First-principles data

- ordered In0.5Ga1.5O3 (No. 2): r2SCAN r2SCAN work of adhesion to Ag(001) 0.42 J/m^2, specific interfacial energy in contact with silver (001) using the r2SCAN functional 1.17 J/m^2, Wad/W_coh with Ag(001) (r2SCAN) 0.21
- Cd0.5625Mg0.4375Se–MgSe0.5Te0.5 heterointerface, pseudomorphic on GaSb(001): HSE06 + spin-orbit coupling conduction band discontinuity ΔEc (positive if higher in MgSe0.5Te0.5) 1.01 eV, valence band discontinuity ΔEv (positive if higher in Cd0.5625Mg0.4375Se) -0.298 eV, calculated bandgap of Cd0.5625Mg0.4375Se 2.17 eV, calculated bandgap of MgSe0.5Te0.5 2.87 eV
- tetragonal zirconia-structured ZrO2(101)/AgMg(110) interface: r2SCAN+rVV10 interfacial distance 1.97 Å
- I4/mmm Y2BiO2(101) on Pnma Ca2Ge(001), fit 2: r2SCAN+rVV10 (remark: this method failed a lab check: work of separation) work of interfacial separation 1.01 J/m^2
- P4/mbm V3B2(100) on Fm-3m SnF3(110): r2SCAN+rVV10 (remark: this method failed a lab check: work of separation) work of interfacial separation 2.47 J/m^2
- R-3m RbPrSe2(0001)/R-3m RbLaO2(0001) heterostructure: r2SCAN+rVV10 with HSE06 band edges (remark: 4f levels left out) valence band discontinuity ΔEv (positive if higher in RbPrSe2) 0.710 eV, conduction band discontinuity ΔEc (positive if higher in RbPrSe2) -1.52 eV
- rock salt-structured TaN(110)/Os(0001) interface: r2SCAN+rVV10 interfacial distance 2.14 Å
- vertical PtSe2/MoSe2 heterostructure of monolayers: HSE06 with r2SCAN's spin-orbit shift calculated bandgap of MoSe2 1.79 eV, calculated bandgap of PtSe2 1.74 eV
- stack of two MoTe2 monolayers: r2SCAN+rVV10 normal stiffness Kn 59.8 GPa/nm, tangential stiffness 26.0 GPa/nm, van der Waals gap (nucleus to nucleus) 3.51 Å
- a-Ti0.8Ga0.2O1.9 in contact with GaN: r2SCAN with hybrid band edges (remark: a learned potential made the glass) valence band discontinuity ΔEv (positive if higher in GaN) 1.03 eV
- P-421m BaS3(101) on Immm Sr2PdO3(001): r2SCAN+rVV10 with HSE06 band edges valence band discontinuity ΔEv (positive if higher in BaS3) -0.393 eV, conduction band discontinuity ΔEc (positive if higher in BaS3) 0.0290 eV
- polar orthorhombic hafnia-structured ZrO2(100)/TiAl(101) interface: r2SCAN+rVV10 (remark: this method failed a lab check: a work of adhesion's change between two substrates) work of separation (WoS) 2.15 J/m^2, work of adhesion (capped at twice the metal surface energy) 2.15 J/m^2, Young's contact angle 87.2 degrees
- P-43m Cu3NbSe4(100) covered by Fm-3m Pt(100): r2SCAN+rVV10 with HSE06 band edges (remark: this method failed a lab check: a barrier's change between two metals on one substrate) electron injection barrier 0.934 eV, hole injection barrier 1.21 eV
- Pm-3m AuZn(110) on P4/mmm CoPt(100): r2SCAN+rVV10 work of interfacial separation 3.51 J/m^2, minimum distance across the interface d_min 2.53 Å, work function of AuZn minus that of CoPt 0.0897 eV
- I41/amd WB(001) on P63/mmc CuS(0001): r2SCAN+rVV10 work of interfacial separation 2.10 J/m^2, minimum distance across the interface d_min 2.01 Å
- a-Sc0.7Er0.3O1.5 in contact with GaN: r2SCAN (remark: a learned potential made the glass) dielectric layer mass density 5.28 g cm⁻³, electronic dielectric constant of the gate insulator 3.99